Hf substituting for Zr in ZrHg (space group P4/mmm) (1 in 16) was studied in HSE06 hybrid DFT, where its density of states within about 0.4 eV of the Fermi level equals 0.768 states/eV per atom.

MoWRu₅Cu (space group Amm2, No. 38) was studied in r2SCAN meta-GGA, where its density of states within about 0.4 eV of the Fermi level equals 0.741 states/eV per atom and its energy of mixing from W2Ru5Cu and Mo2Ru5Cu in the Amm2 structure equals -0.039 meV/atom.

A neutral Xe interstitial (Xeᵢ) in La₅Pb₃Se (space group P6₃/mcm, No. 193) (periodic cell with 36 atoms) was studied in HSE12, where its density of states within about 0.4 eV of the Fermi level equals 0.501 states/eV per atom.

Within r2SCAN meta-GGA, S at the Se position (SSe) (site 1 of 2) in Y₄AsSe₃ (space group Cmmm, No. 65) (site fraction 1/12) is found to have a density of states within about 0.4 eV of the Fermi level of 0.401 states/eV per atom.

Within r2SCAN meta-GGA, Sb substituting for As (site 3 of 3) in Sr2PdNi3As4 (space group P-4m2) (5% Sb) is found to have a density of states within about 0.4 eV of the Fermi level of 0.544 states/eV per atom.

Ga at the Ge position (GaGe) in CaYAuGe (space group F4̄3m, No. 216) (site fraction 1/8) was studied in r2SCAN meta-GGA, where its density of states within about 0.4 eV of the Fermi level equals 0.285 states/eV per atom.

A neutral Ca self-interstitial (Caᵢ) in Ca₂Pt₃InAl₄ (space group P4̄m2, No. 115) (periodic cell with 30 atoms) was studied in TASK, where its density of states within about 0.4 eV of the Fermi level equals 0.393 states/eV per atom.

Neutral Sc on the Cu site (ScCu) in ScCu₂Al₃ (space group P6/mmm, No. 191) (periodic cell with 36 atoms) was studied in HSE06 hybrid DFT, where its density of states within about 0.4 eV of the Fermi level equals 0.316 states/eV per atom.

IrPt₁₁Ag₄ (space group P4/mmm, No. 123) (dopant pair: middle) was studied in HSE06 hybrid DFT, where its density of states within about 0.4 eV of the Fermi level equals 0.601 states/eV per atom.

A neutral Ti-on-Ru antisite (next to 1 Nb and 7 Ti) in Ti5NbRu6 (space group Immm) (24-atom cell) was studied in DFT (PBEsol), where its density of states within about 0.4 eV of the Fermi level equals 0.493 states/eV per atom.

Within BLYP, SrCo₂Ga₂ (space group I4/mmm, No. 139) is found to have a density of states within about 0.4 eV of the Fermi level of 0.622 states/eV per atom.

Ni₆Cu₂SnPb₁₁ (space group Pm, No. 6) was studied in DFT-LDA, where its density of states within about 0.4 eV of the Fermi level equals 0.531 states/eV per atom.